{"formula": "a free-standing (100) film of 6 cation layers cut from polar orthorhombic (Pca21) ZrO2", "case": "polar axis c, 1×2 cell, bare, doped with 1 Hf for Zr per 51 Å² cell, dopants in the outermost cation layer", "xc": "r²SCAN+rVV10", "remark": "not checked against measurements; the doped film is only metastable", "mean effective coordination number of Hf": 5.3, "mean bond length of Hf [Å]": 2.071, "mean Bader charge of Hf [e]": 2.60, "mean change in the bond vectors far from the dopants [Å]": 0.00}
{"formula": "isolated slab of 6 cation layers cleaved from bulk rutile TiO2 (P42/mnm) along the (110) plane", "case": "2×1 cell, bare, doped with 1 Hf for Ti per 38 Å² cell, dopants in the middle layers", "xc": "r²SCAN+rVV10", "remark": "not checked against measurements", "mean effective coordination number of Hf": 5.9, "mean bond length of Hf [Å]": 2.044, "mean Bader charge of Hf [e]": 2.64, "mean change in the bond vectors far from the dopants [Å]": 0.01}
{"formula": "isolated slab of 6 cation layers cleaved from bulk rutile GeO2 (P42/mnm) along the (110) plane", "case": "2×1 cell, bare, doped with 1 Hf for Ge per 36 Å² cell, dopants in the outermost cation layer", "xc": "r²SCAN+rVV10", "remark": "not checked against measurements", "mean effective coordination number of Hf": 5.4, "mean bond length of Hf [Å]": 2.002, "mean Bader charge of Hf [e]": 2.58, "mean change in the bond vectors far from the dopants [Å]": 0.00}